DFT results

BiSb₃S₃Te₃ (space group #6), two-dimensional structure, 2 monolayers | mTASK (remark: doubtful) | ionization potential (IP) 4.80 eV
Cr₂AlB₂ MAB phase, vanadium dopant on a chromium site, V doping level: 25% | TPSS | DOS within ~0.4 eV of EF 0.675 states/eV per atom
LiScSi2O6 (space group C2/c), (001) surface, 5.0 Å film | HSE06 | calculated direct band gap 4.841 eV
V₄Ru₃Co (space group #123), (110)-oriented surface, 6.3-Å-thick slab | r2SCAN (remark: doubtful) | average nearest-neighbor distance 2.503 Å | slab thickness between the outermost nuclei 4.359 Å | smallest interatomic separation 2.382 Å
YPd5Ga (space group P4/mmm), neutral Ga interstitial, 28-atom cell, from the pure elements | PBEsol | energy of formation -2.25 eV
TiTa₂Ge₆, slab model of the (001) surface, t_film ≈ 14 Å, surface ∥ parent {0001}_hex, Nb replacing the outermost Ta | PBEsol | work function Φ 4.20 eV
Ta₂CrB₂ (space group #127), C(B) defect, site fraction 1/12 | r2SCAN | lattice parameter a 5.896 Å | length of lattice vector c 3.225 Å | mean shortest interatomic distance from the doping site 1.820 Å | change in cell volume per atom -0.597 %
CdBiSb (space group #156), (112̄0)-oriented surface, 10.6-Å-thick slab | PBEsol | surface energy σ 0.44 J m-2
Ni₃Cu₄ (space group #12), (100)-oriented surface, 10.8-Å-thick slab | PBEsol | magnetization M 0.12 Bohr magnetons per atom
Ge₃Si₅ (space group #10), P(Si) defect (site 3 of 5), site fraction 1/20 | SevenNet-0 (machine-learned potential) | substitution energy E_sub -0.07 eV
SrFeGa4 (space group Pmma), Al substituting for Ga (4-fold site), 1 in 16 | r2SCAN+rVV10 (remark: doubtful: it includes the strain energy of another functional's geometry) | substitution energy E_sub -0.05 eV
MgCu₂Se₂ (space group #166), (112̄0)-oriented surface, 7.8-Å-thick slab | HSE06 | calculated direct band gap 1.809 eV
La₃LuTe₂SeS (space group #6) | r2SCAN | E_form -1.97 eV/atom
Zr3PtCu2Al3 (space group P-62m), (10-10) surface, 5.7 Å film | HSE12s | DOS within ~0.2 eV of EF 0.738 states/eV per atom
Mn₂TiS₄ (space group #8) | PET-OMat-S (machine-learned potential) (remark: without LO-TO splitting) | top zone-centre optical mode 392 cm-1
NbReS₄ (space group #2), vanadium dopant on a niobium site, site fraction 1/6 | r2SCAN+D3(BJ) (remark: doubtful: the cells may differ in a second way, such as a distortion that only some of them made, so their differences needn't come from the stated change) | substitution energy E_sub 0.45 eV
Ba₃Au₂Zn₂P₄ (space group #164), Hg(Zn) defect, site fraction 1/8 | PBEsol | substitution energy E_sub 0.46 eV
V₂O₃F₃ (space group #1), W(V) defect (site 1 of 4), site fraction 1/12 | PBEsol | substitution energy E_sub 0.94 eV
Sn₃Si₅ (space group #25), Fᵢ[0] defect, 32 atoms/cell | r2SCAN | largest host-atom relaxation distance 0.037 Å
Mg3InO (space group Pm-3m) | HSE06 | DOS within ~0.4 eV of EF 0.229 states/eV per atom
AgCu₂Al₄ (space group #107), Mn(Cu) defect (next to 8 Al and 4 Cu), site fraction 1/10 | PBEsol | DOS within ~0.4 eV of EF 0.410 states/eV per atom | degree of spin polarisation around EF -5.52 % | total magnetization of the cell 1.518 Bohr magnetons | largest local spin magnetic moment μ_spin 1.425 Bohr magnetons
MgZn2S2Te (space group Imm2) | SevenNet-l3i5 (machine-learned potential) | E_form -0.82 eV/atom
Sc₅GeS₅ (space group #12), (100)-oriented surface, 11.0-Å-thick slab | HISS | work function Φ 3.39 eV
Fe₄Rh₅Zn (space group #123) | PBEsol | transverse acoustic velocity vT in polycrystalline form 3.016 km s⁻¹ | θD^el 426.9 K